DFT results

zircon scandium vanadate, Li substituting for vanadium (Li(V)), 1 in 8; MS-B86bl; total magnetic moment per cell 3.999 μB; max. atomic spin moment ms 0.724 μB
Pd2Co2Ni2Ge3 (Amm2); SevenNet-0 (machine-learned potential); formation energy from the elements -0.35 eV per atom